crystal	space group	system	theory	result
trigonal Mg2Ti4CN	P-3m1, #164	-	DFT-r2SCAN	imaginary dielectric function ε_2 (interband only) at 3 eV 11; imaginary dielectric function ε_2 (interband only) at 5 eV 8.5
trigonal CsRbPbF6	P312, #149	-	DFT-r2SCAN	basal-plane hole effective mass 26 mₑ; m_h* (∥ c) 13 mₑ
monoclinic C7H7NO6Zn	C2/c, #15	-	r²SCAN+rVV10	B_0 35 GPa
triclinic C8H20Cu3N2O14P4	P-1, #2	-	DFT-HSE06	calculated minimum direct band gap 4.11 eV
rhombohedral HfZrCTe	R3m, #160	-	DFT-r2SCAN	ρλ product along the least favorable axis 57.1 ×10⁻¹⁶ Ω m²
Mg5PdAu4	P4/mmm	-	DFT-r2SCAN	D(E_F) 0.27 per eV per atom
rhombohedral Sb(SeO3)2	R3, #146	121Sb Mössbauer spectrum	r²SCAN+rVV10	Sb isomer shift relative to InSb -3.09 mm/s; quadrupolar coupling constant at the Sb nucleus 1.49 mm/s; EFG tensor eigenvalue V_zz for Sb -3.40 ×10²¹ V/m²; antimony electric field gradient (EFG) asymmetry parameter 0.00
Y5Rh4Zn	P4/mmm	-	DFT-r2SCAN	calculated band-gap energy 0.00 eV